Simulation summary

Compound  System  Functional  Remark  Absolute IR intensity A per cell (E-field perpendicular to the surface) [km/mol]
Q³ α-cristobalite SiO2(101) surface (4.9 SiOH nm⁻²)  band of the O-H stretch of OH bonded to Hf and Si (one mode per cell) at the reacting site before the step O-Hf(OMe)3* + H2S → O-Hf(OMe)2(SH)* + MeOH (earlier: Hf(OMe)4 monomer binds at O-H and loses OMe as MeOH), 1.6 nm² cell  PBEsol  not checked against measurements  43